First-principles data

Calculations on the (100) surface of HfMoN (P4/nmm) (9.5 Å film) with r²SCAN yield a work function of 3.46 eV.
With PBEsol+SOC, we obtain for the (100) facet of uranium nitride chloride (UNCl) (P4/nmm) (film thickness 15.3 Å) (remark: doubtful) a work function of 3.14 eV.
Calculations on the RhAu$_4$ (101) surface (I4/m) (film thickness 10.2 Å) with optPBE-vdW yield a work function of 5.51 eV.
With GGA-PBEsol, we obtain for the MgIn$_2$ (001) surface (C2/c) (film thickness 13.7 Å) a work function of 3.94 eV.